{"compound": "amorphous In-Ga-Zn-O (In:Ga:Zn = 5:1:6)", "system": "In atom (bonded to 5 O; to 6 O without the defect; 2.56 Å from the defect) at an O vacancy (charge 0; the missing O was bonded to 3 In; nearest metals In at 1.5 Å, In at 2.2 Å, In at 2.6 Å, In at 3.5 Å and Zn at 3.5 Å)", "method": "LAK on r2SCAN geometries", "remark": "such values missed their lab check, which had only other elements; a learned potential made the glass; includes a lasting rearrangement of the glass; the sign means little, as η is near 1", "QCC C_Q for In-115 [MHz]": 276}
{"compound": "amorphous In-Ga-Zn oxide (In:Ga:Zn = 2:3:1)", "system": "In atom (neighbours O at 2.05, 2.05, 2.14, 2.27 and 2.50 Å; nearest metal Ga at 3.12 Å; 2.28 Å from the defect) at an O vacancy (charge +2; the missing O was bonded to 2 In, 1 Ga and 1 Zn; nearest metals In at 2.3 Å, In at 2.6 Å, Zn at 2.7 Å, Ga at 2.7 Å and In at 3.4 Å)", "method": "r2SCAN meta-GGA", "remark": "such values missed their lab check, which had only other elements; a learned potential made the glass", "QCC C_Q for In-115 [MHz]": -272, "EFG asymmetry parameter η": 0.86}
{"compound": "amorphous In-Ga-O with In:Ga = 2:1", "system": "In atom (bonded to 6 O; 3.87 Å from the defect) at two interstitial H from a split H2 (charge 0; as one H on metal and a hydroxyl; the metals nearest to either H are In at 1.8 Å, Ga at 2.6 Å, In at 2.7 Å, In at 2.7 Å and In at 2.8 Å)", "method": "HSE06 on r2SCAN geometries", "remark": "such values missed their lab check, which had only other elements; a learned potential made the glass", "QCC C_Q for In-115 [MHz]": 179}
{"compound": "amorphous In-Ga oxide (In:Ga = 3:1)", "system": "In atom (bonded to 4 O and 1 H; to 5 O without the defect; 1.89 Å from the defect) at an O vacancy holding one H (charge -1; as H on metal; the missing O was bonded to 3 In and 1 Ga; nearest metals In at 1.9 Å, In at 2.0 Å, Ga at 2.1 Å, In at 2.7 Å and Ga at 3.7 Å)", "method": "HSE06 on r2SCAN geometries", "remark": "such values missed their lab check, which had only other elements; a learned potential made the glass; it may ionize in a larger cell; metals trap two of the electrons, and in HSE06 such forms are almost never as stable as charge +1", "QCC C_Q for In-115 [MHz]": 242}
{"compound": "amorphous In-Ga-Zn-O (In:Ga:Zn = 4:1:1)", "system": "In atom (bonded to 7 O; 3.80 Å from the defect) at interstitial H (charge -1; as H on metal; nearest metals Zn at 1.8 Å, In at 1.8 Å, Zn at 3.2 Å, Ga at 3.4 Å and Ga at 3.7 Å)", "method": "r2SCAN meta-GGA", "remark": "such values missed their lab check, which had only other elements; a learned potential made the glass; usually not the lowest form at this charge; includes a lasting rearrangement of the glass", "QCC C_Q for In-115 [MHz]": -242, "EFG asymmetry parameter η": 0.49}
{"compound": "amorphous In-Ga-Zn-O (In:Ga:Zn = 2:1:2)", "system": "In atom (neighbours O at 2.09, 2.12, 2.18 and 2.18 Å; H at 1.81 Å; nearest metal Zn at 2.87 Å; 1.81 Å from the defect) at interstitial H (charge -1; as H on metal; nearest metals In at 1.8 Å, Zn at 1.9 Å, Ga at 2.7 Å, Zn at 2.8 Å and In at 3.6 Å)", "method": "LAK on r2SCAN geometries", "remark": "such values missed their lab check, which had only other elements; a learned potential made the glass; usually not the lowest form at this charge; includes a lasting rearrangement of the glass", "QCC C_Q for In-115 [MHz]": 276, "EFG asymmetry parameter η": 0.57}
{"compound": "amorphous In-Zn-O with In:Zn = 2:1", "system": "In atom (bonded to 6 O; 3.57 Å from the defect) at interstitial H (charge +1; as a hydroxyl; nearest metals In at 2.6 Å, In at 2.7 Å, In at 2.7 Å, Zn at 2.8 Å and In at 2.9 Å)", "method": "HSE06 on r2SCAN geometries", "remark": "such values missed their lab check, which had only other elements; a learned potential made the glass; includes a lasting rearrangement of the glass", "QCC C_Q for In-115 [MHz]": -153}
{"compound": "amorphous In-Zn-O with In:Zn = 5:1", "system": "In atom (bonded to 5 O at 2.11 to 2.20 Å), sample 3, generated by quenching, no defect introduced", "method": "LAK on r2SCAN geometries", "remark": "such values missed their lab check, which had only other elements; a learned potential made the glass", "QCC C_Q for In-115 [MHz]": 142}
{"compound": "amorphous In-Ga-O with In:Ga = 1:1", "system": "In atom (with a share of the trapped electrons; neighbours O at 2.03, 2.11 and 2.27 Å; nearest metal In at 2.73 Å; 4.74 Å from the defect) at interstitial H (charge -1; as a hydroxyl; nearest metals Ga at 2.4 Å, Ga at 2.6 Å, Ga at 2.6 Å, In at 2.7 Å and In at 3.4 Å)", "method": "LAK on r2SCAN geometries", "remark": "such values missed their lab check, which had only other elements; a learned potential made the glass; metals trap two of the electrons, and in HSE06 such forms are almost never as stable as charge +1", "QCC C_Q for In-115 [MHz]": 330, "EFG asymmetry parameter η": 0.62}
{"compound": "amorphous In-Ga-Zn-O (In:Ga:Zn = 2:1:3)", "system": "In atom (bonded to 5 O; 3.81 Å from the defect) at interstitial H (charge -1; as H on metal; nearest metals Zn at 1.6 Å, In at 1.9 Å, In at 3.1 Å, In at 3.3 Å and Zn at 3.5 Å)", "method": "r2SCAN meta-GGA", "remark": "such values missed their lab check, which had only other elements; a learned potential made the glass; usually not the lowest form at this charge", "QCC C_Q for In-115 [MHz]": 207, "EFG asymmetry parameter η": 0.46}
{"compound": "a-In2O3", "system": "In atom (bonded to 6 O; 2.61 Å from the defect) at interstitial H (charge +1; as a hydroxyl; nearest metals In at 2.6 Å, In at 2.6 Å, In at 2.6 Å, In at 2.7 Å and In at 2.8 Å)", "method": "LAK on r2SCAN geometries", "remark": "such values missed their lab check, which had only other elements; a learned potential made the glass", "QCC C_Q for In-115 [MHz]": 156}
{"compound": "amorphous In-Ga-Zn-O (In:Ga:Zn = 10:1:1)", "system": "In atom (bonded to 5 O; 3.47 Å from the defect) at an O vacancy (charge +2; the missing O was bonded to 2 In and 1 Zn; nearest metals Zn at 1.7 Å, In at 2.5 Å, In at 2.6 Å, In at 3.4 Å and In at 3.5 Å)", "method": "HSE06 on r2SCAN geometries", "remark": "such values missed their lab check, which had only other elements; a learned potential made the glass; the sign means little, as η is near 1", "QCC C_Q for In-115 [MHz]": 104}
{"compound": "amorphous In-Ga-Zn oxide (In:Ga:Zn = 4:2:3)", "system": "In atom (bonded to 5 O; 3.17 Å from the defect) at an O vacancy holding two H (charge 0; as two H on metals; the missing O was bonded to 1 In, 1 Ga and 2 Zn; nearest metals Ga at 1.6 Å, Zn at 1.9 Å, In at 2.5 Å, Zn at 2.7 Å and Zn at 3.4 Å)", "method": "r2SCAN meta-GGA", "remark": "such values missed their lab check, which had only other elements; a learned potential made the glass; the sign means little, as η is near 1", "QCC C_Q for In-115 [MHz]": -151, "EFG asymmetry parameter η": 0.99}
{"compound": "amorphous In-Zn-O with In:Zn = 1:5", "system": "In atom (bonded to 5 O; to 6 O without the defect; 2.64 Å from the defect) at an O vacancy holding one H (charge +1; as H on metal; the missing O was bonded to 1 In and 3 Zn; nearest metals Zn at 2.0 Å, Zn at 2.2 Å, In at 2.6 Å, Zn at 2.7 Å and Zn at 3.2 Å)", "method": "HSE06 on r2SCAN geometries", "remark": "such values missed their lab check, which had only other elements; a learned potential made the glass", "QCC C_Q for In-115 [MHz]": 304}
{"compound": "amorphous In-Zn-O with In:Zn = 1:1", "system": "In atom (bonded to 5 O at 2.10 to 2.27 Å), sample 7, generated by quenching, no defect introduced", "method": "r2SCAN with semicore states", "remark": "such values missed their lab check, which had only other elements; a learned potential made the glass", "QCC C_Q for In-115 [MHz]": -222}
{"compound": "amorphous In-Zn-O with In:Zn = 1:2", "system": "In atom (bonded to 5 O; 2.73 Å from the defect) at interstitial H (charge +1; as a hydroxyl; nearest metals Zn at 2.3 Å, In at 2.7 Å, Zn at 2.8 Å, In at 2.9 Å and Zn at 3.0 Å)", "method": "HSE06 on r2SCAN geometries", "remark": "such values missed their lab check, which had only other elements; a learned potential made the glass; includes a lasting rearrangement of the glass", "QCC C_Q for In-115 [MHz]": 160}
{"compound": "amorphous In-Ga-Zn-O (In:Ga:Zn = 1:1:2)", "system": "In atom (with a share of the trapped electrons; neighbours O at 2.17, 2.20 and 2.36 Å; nearest metal Zn at 2.91 Å; 2.06 Å from the defect) at an O vacancy holding one H (charge -1; as H on metal; the missing O was bonded to 2 In and 2 Zn; nearest metals Zn at 1.7 Å, Zn at 2.0 Å, In at 2.1 Å, In at 2.1 Å and In at 3.1 Å)", "method": "LAK on r2SCAN geometries", "remark": "such values missed their lab check, which had only other elements; a learned potential made the glass; it may ionize in a larger cell; metals trap two of the electrons, and in HSE06 such forms are almost never as stable as charge +1", "QCC C_Q for In-115 [MHz]": -337, "EFG asymmetry parameter η": 0.48}
{"compound": "amorphous In-Ga-Zn oxide (In:Ga:Zn = 1:4:1)", "system": "In atom (bonded to 5 O at 2.08 to 2.20 Å), defect-free, quenched sample 3", "method": "LAK on r2SCAN geometries", "remark": "such values missed their lab check, which had only other elements; a learned potential made the glass", "QCC C_Q for In-115 [MHz]": 234}
{"compound": "amorphous In-Ga-Zn-O (In:Ga:Zn = 5:1:3)", "system": "In atom (with a share of the trapped electrons; neighbours O at 2.10, 2.24, 2.25 and 2.33 Å; nearest metal Zn at 2.58 Å; 2.61 Å from the defect) at interstitial H (charge -1; as a hydroxyl; nearest metals In at 2.5 Å, In at 2.6 Å, In at 2.6 Å, Ga at 2.7 Å and Zn at 3.0 Å)", "method": "LAK on r2SCAN geometries", "remark": "such values missed their lab check, which had only other elements; a learned potential made the glass; it may ionize in a larger cell; metals trap two of the electrons, and in HSE06 such forms are almost never as stable as charge +1", "QCC C_Q for In-115 [MHz]": 222, "EFG asymmetry parameter η": 0.64}
{"compound": "amorphous In-Ga-O with In:Ga = 1:2", "system": "In atom (bonded to 6 O; 3.08 Å from the defect) at interstitial H (charge -1; as a hydroxyl; nearest metals Ga at 2.4 Å, Ga at 2.4 Å, Ga at 2.5 Å, In at 2.6 Å and Ga at 3.1 Å)", "method": "r2SCAN meta-GGA", "remark": "such values missed their lab check, which had only other elements; a learned potential made the glass; metals trap two of the electrons, and in HSE06 such forms are almost never as stable as charge +1; includes a lasting rearrangement of the glass; the sign means little, as η is near 1", "QCC C_Q for In-115 [MHz]": 235, "EFG asymmetry parameter η": 0.91}
{"compound": "amorphous In-Ga-Zn-O (In:Ga:Zn = 3:2:1)", "system": "In atom (bonded to 5 O at 2.06 to 2.27 Å), sample 8, generated by quenching, no defect introduced", "method": "LAK on r2SCAN geometries", "remark": "such values missed their lab check, which had only other elements; a learned potential made the glass", "QCC C_Q for In-115 [MHz]": 374}
{"compound": "amorphous In-Ga-Zn-O (In:Ga:Zn = 2:1:1)", "system": "In atom (bonded to 6 O at 2.10 to 2.48 Å), sample 8, generated by quenching, no defect introduced", "method": "LAK on r2SCAN geometries", "remark": "such values missed their lab check, which had only other elements; a learned potential made the glass", "QCC C_Q for In-115 [MHz]": 108}
{"compound": "amorphous In-Zn-O with In:Zn = 1:3", "system": "In atom (bonded to 5 O; 3.09 Å from the defect) at interstitial H (charge +1; as a hydroxyl; nearest metals Zn at 2.4 Å, In at 2.5 Å, Zn at 2.5 Å, In at 2.6 Å and Zn at 3.0 Å)", "method": "r2SCAN meta-GGA", "remark": "such values missed their lab check, which had only other elements; a learned potential made the glass", "QCC C_Q for In-115 [MHz]": -273, "EFG asymmetry parameter η": 0.49}
{"compound": "amorphous In-Ga-Zn-O (In:Ga:Zn = 3:1:2)", "system": "In atom (bonded to 5 O; to 6 O without the defect; 2.28 Å from the defect) at an O vacancy (charge +2; the missing O was bonded to 2 In and 1 Zn; nearest metals Zn at 2.2 Å, In at 2.3 Å, In at 2.4 Å, Zn at 2.7 Å and In at 3.0 Å)", "method": "HSE06 on r2SCAN geometries", "remark": "such values missed their lab check, which had only other elements; a learned potential made the glass; includes a lasting rearrangement of the glass; the sign means little, as η is near 1", "QCC C_Q for In-115 [MHz]": -155}
{"compound": "amorphous In-Ga-O with In:Ga = 1:5", "system": "In atom (bonded to 6 O; 3.99 Å from the defect) at an O vacancy holding one H (charge +1; as H on metal; the missing O was bonded to 1 In and 2 Ga; nearest metals Ga at 1.6 Å, Ga at 2.0 Å, In at 2.5 Å, Ga at 3.3 Å and Ga at 3.6 Å)", "method": "r2SCAN meta-GGA", "remark": "such values missed their lab check, which had only other elements; a learned potential made the glass; the sign means little, as η is near 1", "QCC C_Q for In-115 [MHz]": 186, "EFG asymmetry parameter η": 0.94}
{"compound": "amorphous In-Ga-Zn-O (In:Ga:Zn = 1:2:1)", "system": "In atom (bonded to 6 O; 3.96 Å from the defect) at an O vacancy with one H 3.9 Å away (charge -1; as H on metal; the missing O was bonded to 1 In and 2 Ga; the metals nearest to the vacant site are In at 1.4 Å, Ga at 1.7 Å, Zn at 2.2 Å, Ga at 2.8 Å and Zn at 3.6 Å)", "method": "HSE06 on r2SCAN geometries", "remark": "such values missed their lab check, which had only other elements; a learned potential made the glass; metals trap two of the electrons, and in HSE06 such forms are almost never as stable as charge +1", "QCC C_Q for In-115 [MHz]": -159}
{"compound": "amorphous In-Ga-Zn-O (In:Ga:Zn = 1:3:2)", "system": "In atom (bonded to 6 O; 3.93 Å from the defect) at interstitial H (charge -1; as H on metal; nearest metals Zn at 1.8 Å, In at 2.0 Å, Zn at 2.0 Å, Ga at 3.1 Å and Zn at 3.6 Å)", "method": "HSE06 on r2SCAN geometries", "remark": "such values missed their lab check, which had only other elements; a learned potential made the glass; usually not the lowest form at this charge; includes a lasting rearrangement of the glass", "QCC C_Q for In-115 [MHz]": 222}
{"compound": "amorphous In-Ga-Zn oxide (In:Ga:Zn = 3:1:1)", "system": "In atom (bonded to 6 O; to 5 O without the defect; 2.64 Å from the defect) at interstitial H (charge +1; as a hydroxyl; nearest metals Zn at 2.3 Å, In at 2.6 Å, In at 2.6 Å, In at 2.6 Å and In at 3.0 Å)", "method": "r2SCAN meta-GGA", "remark": "such values missed their lab check, which had only other elements; a learned potential made the glass; the structure isn't a minimum in HSE06; includes a lasting rearrangement of the glass", "QCC C_Q for In-115 [MHz]": -122, "EFG asymmetry parameter η": 0.85}